First-principles data

TiRuSi (Pnma), +2% uniaxial strain along [010] by r2SCAN → maximum distance from Ru to its first-shell neighbors 2.409 Å, average transverse strain -0.654 %